Within r2SCAN+rVV10, F$_{2}$ on dehydrated amorphous SiO$_{2}$ with strained, exposed Si and 1.4 free OH/nm² (coverage 0.69 per nm², intact) (remark: this method missed its lab check; one small patch, and a learned potential made the glass; the surface is metastable, as it has a lower form; at best metastable, as a reacted form is lower in r2SCAN+rVV10) is found to have an adsorption energy (negative if bound) of -0.29 eV.

SiCl$_{4}$ on the hydroxylated (001) facet of monoclinic-phase HfO$_{2}$ bearing 7.6 bridging OH nm⁻² (coverage 0.95 per nm², intact) was studied in r2SCAN+rVV10 (remark: not checked against measurements), where its adsorption energy (negative if bound) equals -1.70 eV.